- Sr2ZnO3 in Immm: r2SCAN+rVV10 (remark: doubtful) electron effective mass m* 0.63 m₀
- CsMg4Bi3 in P4/mmm: r²SCAN electron effective mass m* 0.36 m₀
- orthorhombic InBiZnS₄ in #74: GGA-PBEsol electron effective mass m* 0.23 m₀
- Be2Zn3S4Se in I-4m2: GGA-PBEsol electron effective mass m* 0.32 m₀